ReSeTe (P-3m1); rVV10; density of states within about 0.2 eV of the Fermi level 0.821 states/eV per atom; spin polarisation near the Fermi level 28.20 %; shear modulus (Hill average) 11.67 GPa; Young's modulus (Hill average) 31.84 GPa; elastic constant C11 63.25 GPa; elastic constant C12 49.10 GPa
Sr2SnNbO6 (P4/mmm), at 9 GPa; r2SCAN; density of states within about 0.2 eV of the Fermi level 0.307 states/eV per atom
gamma-TiAl (P4/mmm); SCAN; density of states within about 0.2 eV of the Fermi level 0.778 states/eV per atom; mean Fermi velocity 4.120 10⁵ m/s
Zr2WTiSe8, sheet; r2SCAN (remark: doubtful); density of states within about 0.2 eV of the Fermi level 0.465 states/eV per atom
GeSiCSn (Cm), at 10 GPa; r2SCAN; density of states within about 0.2 eV of the Fermi level 0.285 states/eV per atom
ZrNbW<sub>2</sub>N<sub>4</sub> (Pmm2), -1.5% equibiaxial strain in (001); PBEsol; density of states within about 0.2 eV of the Fermi level 0.247 states/eV per atom; energy relative to the unstrained cell 10.35 meV/atom; mean in-plane stress, positive in tension -10.64 GPa
Li<sub>3</sub>Cu<sub>5</sub> (P3m1); PBE; density of states within about 0.2 eV of the Fermi level 0.337 states/eV per atom
MnFePd<sub>6</sub> (P4/mmm), biaxially strained by +1.5% in the (001) plane, cell otherwise fixed; RPBE; density of states within about 0.2 eV of the Fermi level 0.715 states/eV per atom; spin polarisation near the Fermi level -22.24 %; largest spin moment on one atom 4.074 μB